Simulation summary

With RPBE, we obtain for Au at the Σ3 (112)[1-10] symmetric tilt grain boundary of bcc Mo (Γ = 1/0.73 atoms/nm²) (remark: the same calculation in r2SCAN missed its lab check) an energy change on moving the solute from a substitutional site in bulk Mo to the most stable segregation site of -0.50 eV. With r²SCAN, we obtain for Cu at the Mo/TaN coincidence phase boundary, (110) plane of Mo against the N-terminated (0001) plane of WC-type TaN (on the most strongly compressed Mo site, 1.05 nm²/solute, 15:14 matched surface cells, rotated 0.4°, TaN strained by 1.4%/-0.7%) (remark: not checked against measurements; an idealized interface, with no sites tried inside the TaN) a segregation energy from substitutional solution in bulk molybdenum (negative when the solute is bound) of 0.43 eV. Calculations on Ca at the coincidence boundary between Mo (001) and TiN (001) (areal solute density 1/0.79 nm⁻², commensurate 8:9 surface cells, θ = 45°, ε(TiN) = -0.7%, -0.7%) with GGA-PBEsol (remark: not checked against measurements; an idealized interface, with no sites tried inside the TiN) yield an energy change on moving the solute from a substitutional site in bulk Mo to the most stable segregation site of -2.31 eV.